Calculated properties

compound & symmetry & theory & compression modulus [GPa] \\
\hline
Cs$_3$Au$_3$Bi$_2$ & R$\bar{3}$m & r2SCAN+rVV10 & 19 \\
CsPb2CoO6 & P-31m & r2SCAN+rVV10 & 60 \\